Crystal & System & Theory & Remark & Absolute IR intensity A per cell (E-field perpendicular to the surface) [km/mol] \\
\hline
otherwise hydrogen-covered silicon (110) face & band of the bend of SiH bonded to three Si (2 modes per cell) at the reacting site after the step SiH4(g) → SiH3* + H* (at two bonded surface atoms (bare Si and bare Si)), cell area 1.3 nm² & PBEsol & not checked against measurements; the product may have lower forms & 0.9 \\
amorphous SiO2 with 4.1 OH per nm² & band of the skeletal bend at Si bonded to C and three O (the higher in wavenumber of 2 such; one mode per cell) at the reacting site after the step O-H* + SiPh(OMe)3 → O-SiPh(OMe)2* + MeOH, 1.5 nm² cell & rev-vdW-DF2 & not checked against measurements; one small patch, and a learned potential made the glass; the product may have lower forms; less sure, as it couples to atoms that were held & 8.9 \\